scalar-relativistic r2SCAN predicts that the rhodium–tungsten neutral-atom pair in isolation (interaction energy as a fraction of the bare internuclear repulsion, lowest state identified) (remark: not checked against measurements; lacks spin-orbit coupling, which matters here) has a φ(r = 1.1 Å) of 0.00312, a φ(r = 1.2 Å) of 0.00202, a φ(r = 1.3 Å) of 0.00128, a φ(r = 1.4 Å) of 0.000765, a φ(r = 1.5 Å) of 0.000420 and a φ(r = 1.6 Å) of 0.000192.
scalar-relativistic r2SCAN predicts that an isolated pair of neutral F and Hg atoms (lowest electronic state found, the interaction energy over the bare nuclei's repulsion) (remark: not checked against measurements) has a φ(r = 1.2 Å) of 0.00348, a φ(r = 1.3 Å) of 0.00217, a φ(r = 1.4 Å) of 0.00126, a φ(r = 1.5 Å) of 0.000643, a φ(r = 1.6 Å) of 0.000236 and a φ(r = 1.8 Å) of -0.000186.
scalar-relativistic r2SCAN gives an isolated pair of neutral Zn and Te atoms (lowest electronic state found, the interaction energy over the bare nuclei's repulsion) (remark: not checked against measurements) a φ(r = 1.3 Å) of 0.00237, a φ(r = 1.4 Å) of 0.00163, a φ(r = 1.5 Å) of 0.00110, a φ(r = 1.6 Å) of 0.000717, a φ(r = 1.8 Å) of 0.000247 and a φ(r = 2 Å) of 1.51e-05.
scalar-relativistic r2SCAN predicts that an isolated pair of neutral S and Mo atoms (lowest electronic state found, the interaction energy over the bare nuclei's repulsion) (remark: not checked against measurements) has a φ(r = 1.1 Å) of 0.00787, a φ(r = 1.2 Å) of 0.00543, a φ(r = 1.3 Å) of 0.00363, a φ(r = 1.4 Å) of 0.00226, a φ(r = 1.5 Å) of 0.00127 and a φ(r = 1.6 Å) of 0.000566.
scalar-relativistic r2SCAN gives the vanadium–iodine neutral-atom pair in isolation (interaction energy as a fraction of the bare internuclear repulsion, lowest state identified) (remark: not checked against measurements) a φ(r = 0.3 Å) of 0.133, a φ(r = 0.35 Å) of 0.105, a φ(r = 0.4 Å) of 0.0846, a φ(r = 0.45 Å) of 0.0692, a φ(r = 0.5 Å) of 0.0566 and a φ(r = 0.6 Å) of 0.0371.
scalar-relativistic r2SCAN gives the neon–zinc neutral-atom pair in isolation (interaction energy as a fraction of the bare internuclear repulsion, lowest state identified) (remark: not checked against measurements) a φ(r = 2.8 Å) of 4.68e-05 and a φ(r = 3 Å) of 2.42e-05.
scalar-relativistic r2SCAN gives the indium–mercury neutral-atom pair in isolation (interaction energy as a fraction of the bare internuclear repulsion, lowest state identified) (remark: not checked against measurements) a φ(r = 0.9 Å) of 0.00824, a φ(r = 1 Å) of 0.00585, a φ(r = 1.1 Å) of 0.00419, a φ(r = 1.2 Å) of 0.00302, a φ(r = 1.3 Å) of 0.00214 and a φ(r = 1.4 Å) of 0.00151.
scalar-relativistic r2SCAN predicts that the carbon–silicon neutral-atom pair in isolation (interaction energy as a fraction of the bare internuclear repulsion, lowest state identified) (remark: not checked against measurements) has a φ(r = 0.07 Å) of 0.630, a φ(r = 0.1 Å) of 0.535, a φ(r = 0.125 Å) of 0.470, a φ(r = 0.15 Å) of 0.417, a φ(r = 0.2 Å) of 0.337 and a φ(r = 0.25 Å) of 0.278.
scalar-relativistic r2SCAN predicts that the beryllium–sodium neutral-atom pair in isolation (interaction energy as a fraction of the bare internuclear repulsion, lowest state identified) (remark: not checked against measurements) has a φ(r = 0.25 Å) of 0.280, a φ(r = 0.3 Å) of 0.236, a φ(r = 0.35 Å) of 0.205, a φ(r = 0.4 Å) of 0.177, a φ(r = 0.45 Å) of 0.150 and a φ(r = 0.5 Å) of 0.126.
scalar-relativistic r2SCAN gives an isolated pair of neutral Cr and Sb atoms (lowest electronic state found, the interaction energy over the bare nuclei's repulsion) (remark: not checked against measurements) a φ(r = 0.3 Å) of 0.134, a φ(r = 0.35 Å) of 0.105, a φ(r = 0.4 Å) of 0.0844, a φ(r = 0.45 Å) of 0.0688, a φ(r = 0.5 Å) of 0.0563 and a φ(r = 0.6 Å) of 0.0366.
scalar-relativistic r2SCAN predicts that the boron–tantalum neutral-atom pair in isolation (interaction energy as a fraction of the bare internuclear repulsion, lowest state identified) (remark: not checked against measurements) has a φ(r = 0.15 Å) of 0.306, a φ(r = 0.2 Å) of 0.224, a φ(r = 0.25 Å) of 0.170, a φ(r = 0.3 Å) of 0.133, a φ(r = 0.35 Å) of 0.105 and a φ(r = 0.4 Å) of 0.0835.
scalar-relativistic r2SCAN predicts that an isolated pair of neutral K and Hg atoms (lowest electronic state found, the interaction energy over the bare nuclei's repulsion) (remark: not checked against measurements) has a φ(r = 1.3 Å) of 0.00307, a φ(r = 1.4 Å) of 0.00229, a φ(r = 1.5 Å) of 0.00172, a φ(r = 1.6 Å) of 0.00131, a φ(r = 1.8 Å) of 0.000772 and a φ(r = 2 Å) of 0.000469.